DFT results

orthorhombic SZO (Imma) by r2SCAN+U => density 5.41 g cm⁻³, E_compound − E_competing phases -34 meV per atom [experiment: SrZrO3 (Pnma): density 5.48 g/cm³]
trigonal YFeI (P-3m1) by r2SCAN+rVV10 => density 5.71 g cm⁻³, E_compound − E_competing phases 78 meV per atom, cohesive energy per atom 4.27 eV/atom, density of states at the Fermi level 0.35 per eV per atom
K2PtP2 (Cmcm) by r2SCAN => density 4.30 g cm⁻³, E_compound − E_competing phases 247 meV per atom, cohesive energy per atom 3.26 eV/atom, density of states at the Fermi level 0.30 per eV per atom
cubic CaEu3S4 (Pm-3m) by r2SCAN => density 5.22 g cm⁻³, E_compound − E_competing phases 14 meV per atom, cohesive energy per atom 5.00 eV/atom, density of states at the Fermi level 0.24 per eV per atom
monoclinic C2O2N2S2 (C2/c) by r2SCAN+D4 => density 2.19 g cm⁻³, E_compound − E_competing phases 377 meV per atom
monoclinic potassium dititanate (C2/m) by r2SCAN => density 3.01 g cm⁻³, E_compound − E_competing phases 0 meV per atom, cohesive energy per atom 5.72 eV/atom
tetragonal Sr2MgOsO6 (I4/m) by r2SCAN => density 6.60 g cm⁻³, E_compound − E_competing phases -64 meV per atom, cohesive energy per atom 5.52 eV/atom, density of states at the Fermi level 0.34 per eV per atom
triclinic CuFeF5 (P-1) by PBE => density 3.92 g cm⁻³, E_compound − E_competing phases 52 meV per atom, cohesive energy per atom 3.88 eV/atom